Within AM05, CuInAl (Fmmm) is found to have a density of states within about 0.2 eV of the Fermi energy of 0.356 states/eV per atom.

CdSnO2 (P4mm) (at 1.5 GPa) was studied in DFT-LDA, where its atomic volume equals 15.6 Å^3/atom.

ScNbO4 (P-4m2) was studied in PET-MAD-S 1.6 (machine-learned potential), where its atomic volume equals 10.5 Å^3/atom.

CdSn2O3 (C2/m) (+2.4% uniaxial strain along [010], other dimensions held) was studied in r2SCAN meta-GGA, where its electron effective mass equals 0.45 m0.

ZrSe2 (P-3m1) (-3% uniaxial strain along [11-20]) was studied in GFN1-xTB (tight binding) (remark: doubtful: it relaxed to a cell whose proportions differ from the given one's by over 8%), where its lowest zone-center optical phonon frequency (negative if imaginary) equals 126.8 cm⁻¹.

Bi$_{2}$Se$_{3}$ (bismuth(III) selenide) (Pnma) (-2.4% (010) biaxial strain) was studied in MACE-MPA-0+D3(BJ) (machine-learned potential), where its elastic strain energy equals 5.962 meV per atom and its avg. in-plane stress (+ = tension) equals -1.434 GPa.

Within DFT-LDA, WMo3S8 (P-6m2) (-0.75% uniaxial strain along [11-20]) (remark: doubtful) is found to have an electron effective mass of 0.57 m0.

SnGeO4 (Pmn21) was studied in PET-OMat-S (machine-learned potential), where its atomic volume equals 11.2 Å^3/atom.

Within DFT (PBE), B2 ruthenium aluminide (+0.8% [001] uniaxial strain) is found to have a density of states within about 0.2 eV of the Fermi energy of 0.810 states/eV per atom, an average v$_{F}$ of 5.469 10⁵ m/s, an elastic strain energy of 0.619 meV per atom and a longitudinal stress in uniaxial tension (+) or compression (−) of 1.794 GPa.

Within DFT (PBEsol), Ca$_{2}$AgSn (Amm2) (-1.6% [001] uniaxial strain) (remark: doubtful) is found to have an elastic strain energy of 1.579 meV per atom.

Within SevenNet-l3i5 (machine-learned potential), LiNa2CuSe2 (P-6m2) (+0.5% biaxial strain in the (0001) plane) is found to have an elastic strain energy of 0.362 meV per atom and an avg. in-plane stress (+ = tension) of 0.564 GPa.

Within rev-vdW-DF2, MoSnHfSe$_{6}$ (P3m1) is found to have an E$_{form}$ of -0.64 eV atom⁻¹.

Within DFT-LDA, NbAs$_{2}$ (niobium diarsenide) (I4/mmm) (remark: doubtful) is found to have an average v$_{F}$ of 8.119 10⁵ m/s.

Within r2SCAN meta-GGA, AgSbO3 (R-3) (on the lattice of NaSbO3) is found to have a mean nearest-neighbour (NN) spacing of 2.041 Å and a ⟨d⟩ from the Ag site to its 6 NNs of 2.444 Å.

Within EAM (force field), Au$_{2}$Cu (P6$_{3}$/mmc) is found to have an atomic volume of 15.3 Å^3/atom.

Within r2SCAN meta-GGA, GeHfCSn (P3m1) is found to have a density of states within about 0.2 eV of the Fermi energy of 0.469 states/eV per atom.

TiSnO$_{4}$ (Pnc2) (-1.6% [010] uniaxial strain) was studied in DFT (PBE), where its lowest zone-center optical phonon frequency (negative if imaginary) equals 144.9 cm⁻¹, its mean clamped-ion dielectric constant equals 5.571 and its long-wavelength index of refraction (isotropic average) equals 2.360.

CuZn$_{2}$O$_{3}$ (I$\bar{4}$m2) was studied in MACE-MPA-0 (machine-learned potential), where its atomic volume equals 12.3 Å^3/atom.

Within DFT (PBEsol), KNbO3 (Pm-3m) (+1% biaxial strain in the (001) plane) is found to have an elastic strain energy of 3.268 meV per atom and an avg. in-plane stress (+ = tension) of 4.407 GPa.

Within r2SCAN meta-GGA, Mg$_{7}$La (P4/mmm) (+2% (001) biaxial strain) is found to have a lowest zone-center optical phonon frequency (negative if imaginary) of 50.12 cm⁻¹.

Within r2SCAN meta-GGA, Na$_{2}$BiSbO$_{6}$ (R3) is found to have a cell length a of 5.458 Å, a unit cell dimension c of 15.82 Å, a ρ$_{calc}$ of 5.771 g cm⁻³, a mean nearest-neighbour (NN) spacing of 2.078 Å, a minimum first-shell distance around Bi of 2.100 Å and a longest Bi–neighbour distance in the first coordination sphere of 2.144 Å.

LiBiCr$_{4}$O$_{8}$ (Imm2) was studied in r2SCAN meta-GGA, where its computed direct band gap equals 2.283 eV.

MgCdZn$_{4}$O$_{6}$ (Cm) (-2.4% [010] uniaxial strain, lateral dimensions fixed) was studied in PBE+D3(BJ), where its direction-averaged hole mass m$_{h}$ (harmonic mean) equals 0.477 m0.

Within DFT (PBE), HfZr2N3 (Immm) is found to have a density of states within about 0.2 eV of the Fermi energy of 0.318 states/eV per atom.